| crystal | symmetry | system | functional | κ_l,avg (HSE06, T = 300 K) [W m-1 K-1] | HSE06-BTE phonon thermal conductivity at 300 K, minimised over all directions [W m-1 K-1] | κ_ph anisotropy ratio (max/min, 300 K, HSE06-BTE) | avg. phonon linewidth/frequency (300 K, BTE, HSE06) [%] | proportion of lattice thermal conductivity due to interband phonon tunnelling at 300 K (Boltzmann transport, HSE06) [%] |
|---|---|---|---|---|---|---|---|---|
| Sr₂Sb₂O₇ (strontium pyroantimonate) | No. 74 | temperature: 300 | Boltzmann equation in the hybrid HSE06 | 3.6 | 3.12 | 1.42 | 2.49 | 14.02 |